First-principles data

DFT-PBEsol run on hexagonal Ti3Ir2NiGa3 (space group P-62m, no. 189) finished: frequency of the lowest Γ-point optical mode (negative values denote imaginary frequencies) = 102.3 cm⁻¹
PET-OMAD-S (machine-learned potential) run on tetragonal ZrVGa (space group P4/nmm, no. 129) finished: frequency of the lowest Γ-point optical mode (negative values denote imaginary frequencies) = 104.1 cm⁻¹
DFT-PBEsol run on monoclinic CaMnS2O8 (space group C2/m, no. 12), on the lattice of CaCoS2O8 finished: frequency of the lowest Γ-point optical mode (negative values denote imaginary frequencies) = -66.31 cm⁻¹
DFT-HSE06 run on tetragonal CdHg2Zn2Te5 (space group I-4m2, no. 119) finished: frequency of the lowest Γ-point optical mode (negative values denote imaginary frequencies) = 23.80 cm⁻¹
DFT-r2SCAN run on Al3NPAs (space group Imm2) finished: frequency of the lowest Γ-point optical mode (negative values denote imaginary frequencies) = 112.7 cm⁻¹, lattice thermal conductivity at 300 K, averaged over x, y and z = 25.45 W/m·K, average κL at 300 K (isotopically pure) = 25.45 W/m·K
DFT-r2SCAN run on monoclinic Rb2Li2ThO4 (space group C2/m, no. 12) finished: frequency of the lowest Γ-point optical mode (negative values denote imaginary frequencies) = 50.36 cm⁻¹, ⟨ε∞⟩ = 3.079, polarization-averaged long-wavelength refractive index = 1.755
PET-OMat-S (machine-learned potential) run on tetragonal WIr4Al3 (space group P4/mmm, no. 123) finished: frequency of the lowest Γ-point optical mode (negative values denote imaginary frequencies) = 69.55 cm⁻¹
DFT-HSE06 run on tetragonal NiAu3 (space group P4/mmm, no. 123), -3% biaxial strain in the (001) plane finished: frequency of the lowest Γ-point optical mode (negative values denote imaginary frequencies) = 66.32 cm⁻¹
PET-OMat-S (machine-learned potential) run on Hg2Cd2SeTe3 (space group Amm2) finished: frequency of the lowest Γ-point optical mode (negative values denote imaginary frequencies) = 18.77 cm⁻¹, lattice thermal conductivity at 300 K, averaged over x, y and z = 1.017 W/m·K, average κL at 300 K (isotopically pure) = 1.020 W/m·K
DFT-PBEsol run on hexagonal Zr3Ir2In3 (space group P-62m, no. 189) finished: frequency of the lowest Γ-point optical mode (negative values denote imaginary frequencies) = 78.20 cm⁻¹, ab-plane electron-phonon resistivity at 300 K = 62.44 μΩ·cm, ρph(300 K) along c = 15.09 μΩ·cm, λep = 0.268, mean free path of electrons at 300 K = 8.254 nm
DFT-PBEsol run on foordite tin niobate, -3.6% uniaxial strain along [100] finished: frequency of the lowest Γ-point optical mode (negative values denote imaginary frequencies) = 67.15 cm⁻¹, ⟨ε∞⟩ = 7.039, polarization-averaged long-wavelength refractive index = 2.653
EAM (force field) run on orthorhombic W2AuPd3 (space group Pmm2, no. 25), +0.8% uniaxial strain along [001] finished: frequency of the lowest Γ-point optical mode (negative values denote imaginary frequencies) = 18.95 cm⁻¹
DFT-PBEsol run on monoclinic Ta5Mo (space group C2/m, no. 12) finished: frequency of the lowest Γ-point optical mode (negative values denote imaginary frequencies) = 107.1 cm⁻¹
DFT-r2SCAN run on CsNaH2I4 (space group I422) finished: frequency of the lowest Γ-point optical mode (negative values denote imaginary frequencies) = -63.87 cm⁻¹, ⟨ε∞⟩ = 3.289, polarization-averaged long-wavelength refractive index = 1.813, birefringence Δn (ne − no) = -0.253
DFT-r2SCAN run on gamma-TiCu (space group P4/nmm, no. 129), -1.5% biaxial strain in the (110) plane finished: frequency of the lowest Γ-point optical mode (negative values denote imaginary frequencies) = 174.8 cm⁻¹
DFT-PBEsol run on monoclinic CaGaAlSe2S2 (space group P2_1, no. 4), +1.6% biaxial strain in the (010) plane finished: frequency of the lowest Γ-point optical mode (negative values denote imaginary frequencies) = 18.11 cm⁻¹
DFT-PBEsol run on monoclinic K2TeBr4I2 (space group C2/m, no. 12) finished: frequency of the lowest Γ-point optical mode (negative values denote imaginary frequencies) = 24.61 cm⁻¹, ⟨ε∞⟩ = 4.742, polarization-averaged long-wavelength refractive index = 2.178
DFT-PBEsol run on rhombohedral KRhSSe (space group R3m, no. 160) finished: frequency of the lowest Γ-point optical mode (negative values denote imaginary frequencies) = 99.80 cm⁻¹, lattice thermal conductivity at 300 K, averaged over x, y and z = 7.721 W/m·K, phonon thermal conductivity κph in the plane normal to c at 300 K = 10.47 W/m·K, c-axis component of the lattice thermal conductivity tensor at 300 K = 2.216 W/m·K, average κL at 300 K (isotopically pure) = 7.886 W/m·K
DFT-r2SCAN run on orthorhombic Cs2Sn2Cl5I (space group Amm2, no. 38), -1% biaxial strain in the (001) plane finished: frequency of the lowest Γ-point optical mode (negative values denote imaginary frequencies) = -45.96 cm⁻¹
optB88-vdW run on cubic IrGa2 (space group Fm-3m, no. 225) finished: frequency of the lowest Γ-point optical mode (negative values denote imaginary frequencies) = 129.3 cm⁻¹
DFT-HSE06 run on rutile germanium oxide (space group P4_2/mnm, no. 136), +4.5% shear strain between [001] and [110] finished: frequency of the lowest Γ-point optical mode (negative values denote imaginary frequencies) = 171.9 cm⁻¹
SevenNet-l3i5 (machine-learned potential) run on cubic ZrCr2 (space group Fd-3m, no. 227), on the lattice of TaCr2 finished: frequency of the lowest Γ-point optical mode (negative values denote imaginary frequencies) = 194.1 cm⁻¹
DFT-r2SCAN run on tetragonal BaMgW2O8 (space group I-4m2, no. 119) finished: frequency of the lowest Γ-point optical mode (negative values denote imaginary frequencies) = -170.1 cm⁻¹
DFT (LDA) run on rhombohedral RbAgBr2 (space group R-3m, no. 166) finished: frequency of the lowest Γ-point optical mode (negative values denote imaginary frequencies) = 65.61 cm⁻¹, ⟨ε∞⟩ = 4.084, polarization-averaged long-wavelength refractive index = 2.021, birefringence Δn (ne − no) = -0.123
DFT-r2SCAN run on monoclinic AuSbO4 (space group C2/c, no. 15) finished: frequency of the lowest Γ-point optical mode (negative values denote imaginary frequencies) = 91.57 cm⁻¹
DFT-r2SCAN run on NaLaSn2O6 (space group R3) (remark: doubtful) finished: frequency of the lowest Γ-point optical mode (negative values denote imaginary frequencies) = -30.58 cm⁻¹, ⟨ε∞⟩ = 4.123, polarization-averaged long-wavelength refractive index = 2.031, birefringence Δn (ne − no) = -0.037
SOGGA run on Cu2HgSiSTe2Se (space group Cm), +3.6% shear strain between [001] and [010] finished: frequency of the lowest Γ-point optical mode (negative values denote imaginary frequencies) = 21.10 cm⁻¹
rVV10 run on PbBrI (space group P21/m), +2% biaxial strain in the (100) plane finished: frequency of the lowest Γ-point optical mode (negative values denote imaginary frequencies) = 10.62 cm⁻¹
DFT (LDA) run on rhombohedral NaIBr2 (space group R-3m, no. 166) finished: frequency of the lowest Γ-point optical mode (negative values denote imaginary frequencies) = 61.71 cm⁻¹
DFT-PBEsol run on orthorhombic Sr5Se4Te (space group Immm, no. 71), +1.2% uniaxial strain along [001] finished: frequency of the lowest Γ-point optical mode (negative values denote imaginary frequencies) = 55.51 cm⁻¹, ⟨ε∞⟩ = 5.572, polarization-averaged long-wavelength refractive index = 2.361
DFT-PBEsol run on tetragonal ZrTi2Ru (space group P4mm, no. 99) finished: frequency of the lowest Γ-point optical mode (negative values denote imaginary frequencies) = 132.4 cm⁻¹, ab-plane electron-phonon resistivity at 300 K = 49.39 μΩ·cm, ρph(300 K) along c = 85.25 μΩ·cm, λep = 1.101, mean free path of electrons at 300 K = 1.793 nm
HISS run on Ti3ReNi2 (space group P4/mmm) finished: frequency of the lowest Γ-point optical mode (negative values denote imaginary frequencies) = 103.7 cm⁻¹